Simulation summary

When the reaction MoI* → Mo* + I* on Mo(111) is calculated with rev-vdW-DF2 (remark: this method missed its lab check), the activation energy from the adsorbed reactant is 0.23 eV.
When the dissociation of adsorbed CH3CH2CH2CH2 into adsorbed CH3CH2CH2CH and H on Ru(10-15) is calculated with r2SCAN+rVV10//rev-vdW-DF2 (remark: the same calculation in rev-vdW-DF2 missed its lab check), the activation energy from the adsorbed reactant is 0.48 eV.